Simulation summary

We ran WC on RhPSe(110) (P2_13, No. 198) (thickness t = 8.2 Å) and found that its E_vac − E_VBM is 4.67 eV. When BaCuSn (P63/mmc) is calculated with BEEF-vdW, the density of states within about 0.4 eV of the Fermi energy is 0.709 states/eV per atom. When the (001) surface of Pd4Te (P-421c) (14.4 Å film) is calculated with r²SCAN, the mean nearest-neighbour (NN) spacing is 2.603 angstrom, the distance between the top and bottom atomic planes of the slab is 12.63 angstrom and the smallest interatomic separation is 2.581 angstrom. We ran AK13 on Ti substituting for Sn (site 1 of 2) in SnS2 (R-3m) (1 in 12) and found that its computed largest gap near EF is 1.164 eV and its computed ε(lowest unoccupied) − ε(highest occupied) is 1.164 eV. Experiment gives SnS2 (P-3m1) a band gap of 2.21 eV (single crystal, grown by chemical vapor transport). When YScCu2O4(11-20) (P-3m1, No. 164) (thickness t = 6.7 Å) is calculated with r2SCAN+rVV10, the surface energy σ is 1.15 J m⁻². We ran PBEsol on LiAgCu4Ga2S8 (Amm2, No. 38) and found that its density of states within about 0.4 eV of the Fermi energy is 0.620 states/eV per atom and its mixing energy relative to AgCu2GaS4 and LiCu2GaS4 in the I-42m structure is -3.730 meV per atom. We ran PET-OMat-S (machine-learned potential) on La2Ni3Si2 (C2/m, No. 12) (remark: without LO-TO splitting) and found that its maximum zone-center phonon frequency (no LO-TO splitting) is 363 cm^-1. We ran r²SCAN on a neutral Al vacancy (site 1 of 2) in AlB2N3 (Pm) (48-atom cell) (remark: doubtful) and found that its computed ε(lowest unoccupied) − ε(highest occupied) is 0.674 eV. We ran AM05 on a nanosheet of Pt3S2Se4 and found that its electron affinity χ is 4.41 eV. When TiPtAu(110) (I4mm, No. 107) (thickness t = 4.7 Å) is calculated with HSE06, the electron work function is 4.49 eV. When Ta4Cr3WN4 (I4mm, No. 107) is calculated with PBEsol, the density of states within about 0.4 eV of the Fermi energy is 0.344 states/eV per atom, the modulus of rigidity (Hill average) is 188.6 GPa, the VRH Young's modulus is 475.0 GPa, the highest zone-center phonon frequency of the computed cell is 604.2 cm^-1, the mixing energy relative to TaCrN and TaWN in the P4/nmm structure is 5.905 meV per atom and the Poisson's ratio (Hill) is 0.259. We ran HSE06@PBE on a neutral Hf vacancy (site 5 of 5) in HfSSe (P3m1, No. 156) (supercell of 45 atoms) and found that its computed largest gap near EF is 1.087 eV and its computed ε(lowest unoccupied) − ε(highest occupied) is 1.087 eV.